Simulation summary

crystal	symmetry	case	method	remark	result	measured
intermetallic AgCu4NiSn2	R3m	at 2 GPa	WC	-	volume per atom 14.2 Å³ per atom	-
magnesium zinc aluminum oxide (MgZnAl4O8)	F-43m	-	MS2	-	theoretical electronic band gap 4.75 eV	-
cubic aluminum phosphide	-	-	GW (G0W0@LDA)	-	theoretical min. direct gap 3.973 eV	smallest direct gap = 3.6 eV (cubic, 4.2 K, at Γ point)
GeSi3C4	P3m1	-1% biaxial strain in the (0001) plane	GGA-PBEsol	-	lowest zone-center optical phonon frequency (negative if imaginary) 146.0 cm-1; ⟨ε∞⟩ 7.326	-
copper chromium fluoride (Cu2CrF6)	P42/mnm	-	r²SCAN	-	magnetic moment per atom 0.37 μB/atom	-
ScGe2SbTe5	P3m1	-	rev-vdW-DF2	-	CBM effective mass 0.32 m0	-
cubic Rb3Bi	-	on the lattice of Cs3Bi	DFT-LDA	doubtful	density of states N(E) averaged over approximately EF ± 0.2 eV 0.036 states/eV per atom	-
Nb3Te4	P63/m	+1% biaxial strain in the (0001) plane	GGA-PBE	-	theoretical electronic band gap 0.00 eV	unstrained Nb3Te4 (Nb3Te4 type, P63/m): band gap = 0 eV (a metal, no gap)
Mn2SiGe	P21	+2.25% shear strain between [100] and [010]	GGA-PBE	-	avg. NN distance rNN 2.328 angstrom; shortest bond length from Mn to its first coordination sphere 2.284 angstrom; largest Mn–ligand distance in the first coordination shell 2.899 angstrom	-
Ag3PO4	C2/c	-	DFT-LDA	-	direction-averaged hole mass mh (harmonic mean) 1.562 m0	-
manganese iron gallium germanide (Mn3Fe3GaGe)	P4mm	+1.5% biaxial strain in the (001) plane	GGA-PBE	-	unit-cell edge length a 3.680 angstrom; cell length c 7.217 angstrom; ρ 8.066 g/cm3; avg. NN distance rNN 2.565 angstrom; shortest bond length from Mn to its first coordination sphere 2.572 angstrom; largest Mn–ligand distance in the first coordination shell 2.602 angstrom	-
aluminum tin oxide (Al4SnO8)	C2/m	-1.5% biaxial strain in the (001) plane	GGA-PBEsol	-	largest Al–ligand distance in the first coordination shell 2.006 angstrom; ε⊥ (normal to the (001) plane) 0.968 %	-
PVS2Se2	P3m1	-	DFT-LDA	-	density of states N(E) averaged over approximately EF ± 0.2 eV 0.614 states/eV per atom; spin polarisation in the vicinity of the Fermi level -1.08 %; maximum local spin moment 0.347 μB	-
intermetallic TaW	Pm-3m	-	MACE-MPA-0 (machine-learned potential)	-	speed of sound (longitudinal, polycrystalline) 4.869 km s⁻¹; polycrystalline transverse sound velocity 2.308 km s⁻¹; θD from elastic constants 300.2 K	-
intermetallic FePtNi	P3m1	+2% biaxial strain in the (0001) plane, other dimensions held	PW91	-	magnetic moment per atom 1.26 μB/atom	-
Mg2Zn2SeTe3	Pmm2	-	GGA-PBE	-	theoretical min. direct gap 1.277 eV	-